First-principles data

LDA on r2SCAN+rVV10 geometries run on M-phase (P21/c) ZrO2 (-101) film with 8 layers of metal ions and vacuum on both sides, HCl adsorbed on both faces, 3 per 35 Å² on each (remark: not checked against measurements; sensitive to the arrangement of H) finished: absolute difference in E_vac between the top and bottom surfaces = 0.01 eV
r2SCAN run on asymmetric 52.2° grain boundary (3 -4 0)/(2 -11 10) (Σ75) in bcc Mo (remark: not checked against measurements) finished: γGB = 2.03 J m-2